Computed values

We ran DFT (r2SCAN) on antimony on a lattice site paired with boron on a lattice site in silicon-I (charge 0, C3v symmetry, local vibrational mode: the 2nd highest of 2) (remark: less sure, as it changed much in a smaller cell) and found that its mode frequency (harmonic) is 539 cm-1 and its ω_harm (defect B: ¹¹B → ¹⁰B) is 559 cm-1.